Simulation summary

Q: What does rVV10 give for a sheet of monoclinic TaPtS$_{2}$Se$_{2}$ in Cm (thickness of 3 layers) (remark: doubtful)?
A: The work function is 4.94 eV.